{"compound": "HfPdGa2", "space_group": "Pnma", "method": "DFT-r2SCAN", "perceptual lightness L*": 80, "a* coordinate in CIELAB color space": -3, "b*": 3, "chroma (C*ab)": 4}
{"compound": "ZnTi3C", "space_group": "Pm-3m", "method": "DFT-r2SCAN", "perceptual lightness L*": 79, "a* coordinate in CIELAB color space": -7, "b*": 4, "chroma (C*ab)": 8}